Calculated properties

HSE06 run on Ga₃In₃P₄As₂ in Pmm2, neutral vacancy on the arsenic sublattice (VAs) (next to 2 Ga and 2 In), 24-atom cell finished: calculated widest gap near the Fermi level = 0.256 eV, calculated gap between filled and empty levels = 0.000 eV
RS-DDH run on RhAsS in Pca2₁, nickel incorporated on the rhodium sublattice (NiRh), 1 in 8 finished: calculated widest gap near the Fermi level = 0.734 eV, calculated gap between filled and empty levels = 0.000 eV; vs experiment: undoped RhAsS (phase not stated): band gap = 1.2 eV
r2SCAN+D4 run on (100)-oriented K₂Rb₂OBr₂ surface in I4/mmm, 10.3 Å film finished: ionization energy = 2.57 eV
PBEsol+DMFT run on Ni₆PtFe in P6̄m2 finished: calculated band gap = 0.00 eV
vdW-DF3-opt2 run on Co₂Sc₅Te in Fmmm finished: density of states within about 0.4 eV of the Fermi level = 0.979 states/eV per atom
HSEsol run on Zr3As2, (001) film, about 10 Å thick, with Hf for the outermost Zr finished: calculated band gap = 0.00 eV
PBEsol run on Au₂Ti in I4/mmm, germanium incorporated on the titanium sublattice (GeTi), 1 in 9 finished: substitution energy = 1.73 eV
r2SCAN run on (010)-oriented Sc₃PTe surface in P2₁/m, 7.8 Å film finished: mean distance to the nearest neighbour = 2.713 Å, distance between the film's outermost nuclei = 6.007 Å, shortest distance between two atoms = 2.592 Å
PBEsol run on (100)-oriented NiPt₃ surface in I4/mmm, 5.7 Å film finished: mean distance to the nearest neighbour = 2.629 Å, distance between the film's outermost nuclei = 3.731 Å, shortest distance between two atoms = 2.592 Å
LDA run on Pd₂Nb in I4/mmm (remark: doubtful: it includes the strain energy of another functional's geometry) finished: formation energy = -0.40 eV/atom
PBEsol run on (100)-oriented In₅Ni₂Zr surface in I4/mmm, 10.8 Å film finished: work function = 4.28 eV
r2SCAN+D3(BJ) run on NpOI in P4/nmm, nanosheet, 2 layers finished: net magnetic moment = 1.33 μB/atom
r2SCAN+rVV10 run on ordered Sc₀.₂₅Al₀.₇₅N in Amm2, carbon incorporated on the nitrogen sublattice (CN) (next to 4 Al), 1 in 32 finished: net spin moment of the cell = 1 μB, largest spin moment on one atom = 0.457 μB
BEEF-vdW run on Hg₂MgSTe₂ in Cm, neutral vacancy on the mercury sublattice (VHg) (next to 2 S and 2 Te), 36-atom cell, from the pure elements (remark: doubtful: it includes the strain energy of another functional's geometry) finished: formation energy = 1.00 eV
r2SCAN run on HgAg₂GeTeS₃ in P1 finished: mean distance from S to its 4 nearest neighbours = 2.505 Å
PBEsol run on BiAg₁₆Ca₄Sb₃ in P4̄3m finished: density of states within about 0.4 eV of the Fermi level = 0.344 states/eV per atom, shear modulus (Hill average) = 26.12 GPa, Young's modulus (Hill average) = 70.76 GPa, highest zone-centre vibration of the computed cell = 223.7 cm⁻¹, energy of mixing from CaAg4Bi and CaAg4Sb in the F-43m structure = -0.626 meV/atom, Poisson's ratio (Hill average) = 0.354